Simulation summary

Formula  System  Functional  Remark  Shortest bond from adsorbate Cu to surface Cu [Å]  Shortest bond from adsorbate Cu to surface Al [Å]  Shortest bond from adsorbate O to surface Al [Å]  Shortest bond from adsorbate C to surface Cu [Å]  Shortest bond from adsorbate C to surface Al [Å]  Longest Cu-C bond length within the adsorbate [Å]
Cu(CF3C(O)CC(CF3)O)(vtms) adsorbed on Al/Cu-terminated θ-CuAl2(101)  vtms: vinyltrimethylsilane, SiC5H12  rev-vdW-DF2  a bond is so stretched that an adsorbate may be little more than its pieces  2.39  2.68  1.82  2.16  2.21  2.24